Calculated properties

PbTl$_6$Cl$_8$ (R$\bar{3}$, #148) was studied in r²SCAN+rVV10, where its mean Bader basin volume (Tl) equals 30.8 Å³, its mean Bader basin volume (Pb) equals 22.7 Å³ and its mean Bader basin volume (Cl) equals 31.1 Å³.
Within r²SCAN+rVV10, ordered Rb$_{1.5}$Li$_{0.5}$CeS$_3$ (C2/m, #12) is found to have a nearest neighbours (Ce–S) of 2.74 Å, a nearest neighbours (Li–S) of 2.82 Å and a nearest neighbours (Rb–S) of 3.26 Å.